Calculated properties

a-InGaZnO4 (cooling rate 3 K/ps), O atom (bonded to 3 Ga; 2.77 Å from the defect) at an O vacancy (charge 0; the missing O was bonded to 2 Ga and 2 Zn; nearest metals Ga at 1.5 Å, Zn at 1.8 Å, Zn at 1.9 Å, Ga at 2.4 Å and Zn at 3.5 Å)
functional: LAK on r2SCAN geometries
remark: such values missed their lab check; a learned potential made the glass
nuclear quadrupole coupling constant C_Q of ¹⁷O: 5.93 MHz